First-principles data

DFT (r2SCAN) run on (100) AcS surface [Fm-3m] finished: WF = 1.74 eV
DFT (r2SCAN) run on (011) Pt2PdSi surface [Pnma] finished: WF = 5.00 eV
DFT (r2SCAN) run on (10-17) Cu3Zn2Al3 surface [R-3m] finished: WF = 4.30 eV
DFT-PBEsol run on BaPd [P63/mmc], (20-21) surface finished: WF = 2.35 eV
DFT (r2SCAN) run on (114) TiAl2Ge surface [I4/mmm] finished: WF = 4.11 eV
DFT (r2SCAN) run on (001) Ta2Re surface [I4/mmm] finished: WF = 4.23 eV
DFT (r2SCAN) run on (01-11) HfBe2C2 surface [P-3m1] finished: WF = 3.65 eV
DFT (r2SCAN) run on RhGe [Pnma], (101) surface finished: WF = 4.86 eV
r2SCAN+rVV10 run on (10-1) La3SiTe2 surface [C2/c] finished: WF = 3.11 eV
r2SCAN+rVV10 run on (001) CsAlSi surface [P4/nmm] finished: WF = 1.56 eV
DFT (r2SCAN) run on Sr2Ni2GeP [Aem2], (010) surface, no spin finished: WF = 1.42 eV
DFT (r2SCAN) run on (112) LuFeB2 surface [Pnma] finished: WF = 3.85 eV
r2SCAN+rVV10 run on (103) LaCuBi2 surface [P4/nmm] finished: WF = 3.92 eV
r2SCAN+rVV10 run on (111) Pt2NiAl surface [P4/mmm] finished: WF = 5.05 eV
DFT (r2SCAN) run on (331) MgCu2-type ScNi2 surface, spin-unpolarized finished: WF = 3.65 eV
DFT (r2SCAN) run on KIr2B2 [I4/mmm], (001) surface finished: WF = 1.22 eV